| Compound | Space group | Case | Functional | Result |
|---|---|---|---|---|
| H4MgCdO4 | - | nanosheet, +2% biaxial strain in its plane | DFT (PBEsol) | CBM depth below vacuum 1.66 eV |
| LaTaO4 | P-4m2 | - | SevenNet-0 (machine-learned potential) | minimum optical phonon frequency ω_min at the Γ point (imaginary modes negative) -157.1 cm-1 |